First-principles data

BaPdRuSiGe (C222), 1 + 1 superlattice by r2SCAN meta-GGA => ρ 6.927 g/cm^3, average distance from each atom to its closest neighbor 2.606 Å, unit cell dimension a 5.885 Å, unit-cell edge length b 12.33 Å, lattice parameter c 5.889 Å, average distance between Ge and its 4 nearest neighbours 2.461 Å
BaSrSe₄Te₂ (P-4), (1,1) superlattice by HSE06 hybrid DFT => ρ 5.733 g/cm^3, average distance from each atom to its closest neighbor 2.772 Å, unit cell dimension a 7.475 Å, lattice parameter c 4.127 Å, average distance between Ba and its 14 nearest neighbours 3.642 Å, average distance between Sr and its 14 nearest neighbours 3.581 Å